DFT results

1. titanium tetrafluoride (Pnma, orthorhombic), Nb_Ti, Wyckoff 4c, x = 0.07, y = 0.25, z = 0.14: r2SCAN+rVV10 with HSE06 band edges (remark: further charges may be stable) emission FWHM at 300 K for hole capture in charge state 0 0.68 eV
2. Cs2TeI6 (Fm-3m), Tb on Te's site: r2SCAN+rVV10 with HSE06 band edges (remark: further charges may be stable; 4f levels left out) transition level ε(−/0) measured from the VBM 0.74 eV, transition level ε(−/0) measured down from the CBM 1.03 eV
3. FeTi2O2(PO4)2 (P2_1/c, monoclinic), (100) slab, outermost layer a half-occupied layer of Fe, subsurface O: r2SCAN+U surface energy γ 1.0 J/m2
4. 4H-SiC (P63mc), B on Si's site next to Mg on Si's site: hybrid DFT (HSE06) (remark: B_Si–Mg_Si can rearrange into a lower defect; shallow levels aren't counted) most positive stable net charge 1 e, lower limit of the stable charge-state range -3 e